Calculated properties

1. amorphous InGaZnO4 of low density (5.53 g/cm³), Ga atom (neighbours O at 1.83, 1.87, 1.88 and 2.34 Å; H at 1.69 Å; nearest metal Ga at 2.93 Å; 1.69 Å from the defect) at an O vacancy holding one H (charge +1; as H on metal; the missing O was bonded to 1 In, 1 Ga and 2 Zn; nearest metals Ga at 1.9 Å, Zn at 2.0 Å, In at 2.3 Å, Zn at 2.6 Å and Ga at 3.5 Å): HSE06 ΔSCF on r2SCAN geometries (remark: not checked against measurements; a learned potential made the glass; without the cell's charged background, about 0.2 eV higher per unit of positive charge) ΔBE(Ga 2p) relative to the Ga mean in the defect-free film 0.40 eV
2. a-In-Ga-O (cation ratio In:Ga = 3:1), Ga atom (with a share of the trapped electrons; neighbours O at 1.83, 1.91 and 1.93 Å; nearest metal In at 2.75 Å; 2.83 Å from the defect) at interstitial H (charge -1; as a hydroxyl; nearest metals In at 2.6 Å, Ga at 2.8 Å, Ga at 2.8 Å, In at 2.9 Å and Ga at 3.0 Å): HSE06 ΔSCF on r2SCAN geometries (remark: not checked against measurements; a learned potential made the glass; it may ionize in a larger cell; metals trap two of the electrons, and in HSE06 such forms are almost never as stable as charge +1; without the cell's charged background, about 0.2 eV higher per unit of positive charge) ΔBE(Ga 2p) relative to the Ga mean in the defect-free film -0.73 eV
3. amorphous phase of In-Ga-Zn-O with 2:3:1 cation stoichiometry, Ga atom (neighbours O at 1.84, 1.84, 1.86 and 1.87 Å; nearest metal Ga at 2.91 Å; 2.25 Å from the defect) at an O vacancy (charge +2; the missing O was bonded to 1 In and 2 Ga; nearest metals Ga at 2.2 Å, In at 2.3 Å, Ga at 2.4 Å, Ga at 3.4 Å and Zn at 3.5 Å): LAK ΔSCF on r2SCAN geometries (remark: not checked against measurements; a learned potential made the glass; without the cell's charged background, about 0.2 eV higher per unit of positive charge) ΔBE(Ga 2p) relative to the Ga mean in the defect-free film 0.29 eV
4. amorphous Ga2O3, Ga atom (with a share of the trapped electrons; neighbours O at 1.90, 1.93, 2.08 and 2.19 Å; nearest metal Ga at 2.42 Å; 1.79 Å from the defect) at an O vacancy (charge 0; the missing O was bonded to 3 Ga; nearest metals Ga at 1.3 Å, Ga at 1.8 Å, Ga at 1.9 Å, Ga at 3.2 Å and Ga at 3.4 Å): r2SCAN ΔSCF (remark: not checked against measurements; a learned potential made the glass; includes a lasting rearrangement of the glass) ΔBE(Ga 2p) relative to the Ga mean in the defect-free film -0.17 eV